Calculated properties

Crystal  Space group  System  Theory  Remark  Result
M-type LuTaO4  #15  tantalum self-interstitial  r2SCAN with HSE06 band edges  -  unpaired electrons (charge +5) 0.00; unpaired electrons (charge +3) 0.00; unpaired electrons (charge +2) 1; unpaired electrons (charge +1) 0.00; unpaired electrons (charge 0) 1; unpaired electrons (charge -1) 0.00
γ-TeO2  #19  tin dopant on a tellurium site, in the growth that favours it most  r2SCAN with HSE06 band edges  further charges may be stable  formation energy with Fermi level at valence band top (charge 0) 2.56 eV; formation energy with Fermi level at valence band top (charge -1) 4.70 eV; formation energy with Fermi level at valence band top (charge -2) 6.89 eV
Ti4GeSi7  P-1  (110) surface, ending in TiGe over Si  r²SCAN  -  tensile surface stress averaged over directions 2.6 N/m
brownmillerite-type Sr2In2O5  -  (110) facet, terminated by half a layer of In, with O beneath, from the bulk band edges  HSE  -  ionization energy 4.34 eV